Computed values

We ran r2SCAN+rVV10//rev-vdW-DF2 on the reaction Ru(CH2CHCH2)2(cod)* → Ru(CH2CHCH2)(CH2CHCH)(cod)* + H* on Ru(0001) precovered with 7.5 CO per nm² (1.59 nm² cell, cod: 1,5-cyclooctadiene) (remark: the same calculation in rev-vdW-DF2 missed its lab check on clean surfaces' barriers; the clean surface's value is doubtful) and found that its ΔΔE_TS (covered − clean, each vs. gas phase) is 0.22 eV.
When RhCl(PF3)2(a) → RhCl(PF3)(a) + PF3(a) on boron-precovered rhodium (111) at 23.5 B nm⁻² (1.57 nm² cell) is calculated with rev-vdW-DF2 (remark: this method missed its lab check on clean surfaces' barriers; the layer has a lower arrangement that the search missed; the barrier may be far too high, as the path may not begin at the reactant's lowest pose; the surface itself rearranges; the search may have missed a lower arrangement of the layer; the clean surface's value is doubtful), the ΔΔE_TS (covered − clean, each vs. gas phase) is 0.10 eV.